Formula  Method  Remark  Adsorption energy referenced to the isolated gas-phase atom (negative if bound) [eV]
lone Ru adatom on a coherently strained 2 ML Ru overlayer on Rh(111)  DFT (PBEsol)  the same calculation in r2SCAN+rVV10 missed its lab check on metal adatoms; the added element's arrangement is assumed  -6.196
isolated Mo adatom on Mo(110) with in-surface Al at a concentration of 1/4 ML  DFT (PBEsol)  the same calculation in r2SCAN+rVV10 missed its lab check on metal adatoms; the added element's arrangement is assumed  -5.683
a single Ru adatom on Ta(110) with Sn in a quarter of its top layer  RPBE  the same calculation in r2SCAN+rVV10 missed its lab check on metal adatoms; the added element's arrangement is assumed  -5.794
isolated Cu adatom on Cu(111) with in-surface Mn at a concentration of 1/4 ML  r²SCAN+rVV10  this method missed its lab check on metal adatoms; the added element's arrangement is assumed  -3.342